Task: estimate the r2SCAN result for B2F7Rb in #8.
Answer: density 2.49 g/cm³, energy above competing phases 16 meV/atom and cohesive energy 5.06 eV/atom

Q: What does HSE06 give for BeTe in F-43m?
A: The calculated least direct gap is 4.47 eV and the calculated band gap with spin-orbit coupling is 2.35 eV.
Experiment gives BeTe (F-43m) a smallest direct gap of 4.1 eV (298 K) and a band gap of 2.8 eV (zinc blende, 300 K, indirect, optical reflection).

Task: estimate the LDA result for ClMg2P in #166.
Answer: depth of absorption at 30.4 nm by TDDFT 536.2 nm, depth of absorption at 58.4 nm by TDDFT 31.0 nm, reflectance at 30.4 nm by TDDFT 0.10 %, reflectance at 58.4 nm by TDDFT 3.4 % and depth of absorption at 30.4 nm over that at 58.4 nm 17.3

Q: What does r2SCAN give for O4Pb2Ti in #44?
A: The net moment is 0.00 μB per atom.

Task: estimate the r²SCAN+D4 result for BrCd2Cl4Li in #156.
Answer: volume 25.1 Å³ per atom

Task: estimate the PBEsol result for Al2Mg in #139.
Answer: phonon-limited resistivity at 300 K along the best direction 4.18 μΩ cm, ratio of the highest to the lowest resistivity by direction 1.35, phonon-limited resistivity at 77 K by Ziman's formula 0.57 μΩ cm, rise of the phonon-limited resistivity with temperature at 300 K 0.38 % per K, Drude lifetime of the electrons at 300 K 10.7 fs and plasma energy in PBEsol 10.00 eV

Q: What does DD-r²SCANH with spin-orbit coupling give for bismuth niobate in #13?
A: The excess of the least direct gap over the band gap by DD-r2SCANH is 0.02 eV.

Task: estimate the r²SCAN+rVV10 result for CaI4PbSb2 in #156.
Answer: density 5.28 g/cm³, energy above competing phases 49 meV/atom and cohesive energy 3.01 eV/atom

Q: What does DD-r²SCANH give for sphene (calcium titanium silicate) in #15?
A: The calculated band gap is 5.70 eV.

Q: What does PBEsol give for Hg2K in #194?
A: The net moment is 0.00 μB per atom.

Task: estimate the r²SCAN+rVV10 result for Hg5As2I4 in Cc.
Answer: density-of-states mass of the electrons 0.13 mₑ, electron mass in the lightest direction 0.12 mₑ, electron mass in the heaviest direction 0.14 mₑ, electrons' distance to the next band at their edge 1.50 eV, density-of-states mass of the holes 5.71 mₑ and hole mass in the lightest direction 2.17 mₑ

Task: estimate the r²SCAN, quasi-harmonic to first order result for DyGa2Pd in #63.
Answer: mean linear thermal expansion at 300 K by r2SCAN 13.1 10⁻⁶/K, mean linear thermal expansion from 300 to 1000 K by r2SCAN 13.4 10⁻⁶/K, mean Grüneisen parameter at 300 K by r2SCAN 1.89 and thermal pressure coefficient at 300 K by r2SCAN 4.18 MPa/K